Computed values

crystal & symmetry & system & method & remark & highest zone-center phonon [cm⁻¹] \\
\hline
Fe4Pt3Pd & Pmmm & - & GGA-PBEsol & without LO-TO splitting & 244 \\
Zr8CoNiGa2 & P422 & - & MACE-MPA-0 (machine-learned potential) & without LO-TO splitting & 188 \\
VFeCoSi & P4_222 & - & PET-OMat-S (machine-learned potential) & without LO-TO splitting & 390 \\
Ti2MnPt2CuIn2 & P-4m2 & - & GGA-PBEsol & without LO-TO splitting & 233 \\
P8Se11O & P1 & - & MACE-MPA-0+D3(BJ) (machine-learned potential) & without LO-TO splitting & 559 \\
Co3Pt2 & P-3m1 & - & PET-OMat-S (machine-learned potential) & without LO-TO splitting & 278 \\
GaPbBi2 & Fm-3m & - & SevenNet-l3i5 (machine-learned potential) & without LO-TO splitting & 60 \\
HfV2NiSi4 & Pm & - & MACE-MPA-0 (machine-learned potential) & without LO-TO splitting & 397 \\
ordered MnSe0.2Te0.8 & I-4m2 & - & GGA-PBEsol & not the ground state; without LO-TO splitting & 213 \\
PtCo3Al4 & P4/mmm & - & PET-OMat-S (machine-learned potential) & without LO-TO splitting & 382 \\
VZnGa2 & I-4m2 & - & PET-MAD-S 1.6 (machine-learned potential) & without LO-TO splitting & 289 \\
Hg3SeTe2 & I-4m2 & at 2 GPa & PET-OMat-S (machine-learned potential) & without LO-TO splitting & 149 \\
ordered Mg0.5Cd0.5BeS2 & P3m1 & - & SevenNet-l3i5+D3(BJ) (machine-learned potential) & without LO-TO splitting & 654 \\
C8H18N2Te4 & C2/m & at 0.5 GPa & HSE06+D3(BJ) & without LO-TO splitting & 3151 \\
LuSbO4 & P2/c & - & SevenNet-l3i5 (machine-learned potential) & without LO-TO splitting & 721 \\
Zr2V6SiGe3 & C2 & - & MACE-MPA-0 (machine-learned potential) & without LO-TO splitting & 321 \\
Co2Pt7 & P-31m & - & GGA-PBEsol & without LO-TO splitting & 214 \\
C5H5NSe3 & P-1 & - & PET-OMat-S+D3(BJ) (machine-learned potential) & without LO-TO splitting & 3061 \\
C5H3ClN2O2 & P1 & at 4 GPa & r²SCAN+D3(BJ) & without LO-TO splitting & 3256 \\
LiAgHgSiS4 & Pc & - & SevenNet-l3i5 (machine-learned potential) & without LO-TO splitting & 492 \\
V3W2C2N3 & R3m & - & SevenNet-l3i5 (machine-learned potential) & without LO-TO splitting & 803 \\
MgTi2B6 & P6/mmm & - & PET-MAD-S 1.6 (machine-learned potential) & without LO-TO splitting & 798 \\
Mg2Y3Ga & P-3m1 & - & SevenNet-l3i5 (machine-learned potential) & without LO-TO splitting & 198 \\
InBi2 & P6/mmm & - & SevenNet-0 (machine-learned potential) & without LO-TO splitting & 57 \\